DFT results

DFT-HSE06 run on cubic InNb15 in Pm-3m, V_Nb[0] center (site 2 of 4), cell size N_atoms = 32 finished: density of states within about 0.4 eV of the Fermi level = 0.864 states/eV per atom
DFT-r2SCAN run on Sc2CoGa in Fm-3m (remark: not the ground state) finished: magnetic moment = 0.27 μB per atom
DFT (LDA) run on AgZn2Ga in R3m, In substituting for Zn (site 1 of 2), 12.5% In finished: density of states within about 0.4 eV of the Fermi level = 0.311 states/eV per atom
PET-MAD-S 1.6 (machine-learned potential) run on SrAg2SbAs in P4/nmm, (100) surface, 6.9 Å film finished: surface energy = 0.62 J/m²
optPBE-vdW run on monoclinic Mo10Ta(110) slab in C2/m, 12.4-Å-thick slab finished: density of states within about 0.2 eV of the Fermi level = 0.779 states/eV per atom
DFT-PBEsol run on tetragonal Sc8Ta(001) slab in I4/mmm, 9.0-Å-thick slab finished: surface energy = 1.27 J/m²
DFT-r2SCAN run on tetragonal Pd5SiY in P4/mmm, Si_Pd[0] center (11-fold site), cell size N_atoms = 28 finished: largest shift of a host atom = 0.140 Å
DFT-HSE06 run on Ag2SeS3 in Cc finished: volume = 23.2 Å³ per atom
DFT (LDA) run on ilmenite-type ZnSiO3 in R-3, Ir substituting for Si, 1 in 8 finished: net spin moment of the cell = 1 μB, largest spin moment on one atom = 0.561 μB
v2-sregTM run on Hf2TaSe6 in R-3, sheet, 3 layers finished: work function = 5.03 eV
DFT-HSE06 run on orthorhombic indium monosulfide in Pnnm, Ni_S center, 1-in-16 replacement finished: lattice constant a = 5.015 Å, lattice constant b = 10.40 Å, lattice constant c = 3.925 Å, mean distance from the doped site to its 3 nearest neighbours = 2.430 Å, change in volume per atom = 0.211 %
DFT-PBEsol run on Pd4W, slab model of the (001) surface, ca. 8 Å thick, outermost palladium exchanged for platinum finished: density of states within about 0.2 eV of the Fermi level = 0.844 states/eV per atom